DFT results

r²SCAN+rVV10 gives initially bare hexagonal La2O3(0001), after adsorbing 1.7 HF per nm² (1.20 nm² cell) (remark: a rebuilt layer, which a real surface needn't reach; from a provisional projection) an ICOHP averaged over the bonds from added F to its La neighbours (3 bonded, one or more over 0.6 Å higher than the F) of -2.05 eV and a mean ICOBI per F–La bond for added F coordinated to 3 La and lying more than 0.6 Å below at least one of them of 0.22.